Simulation summary

At the r²SCAN+rVV10 level, Im-3m Ta(110) on P42/m PdS(110) shows a smallest cross-interface atomic separation of 2.39 angstrom and an interfacial dipole shift of -0.878 eV.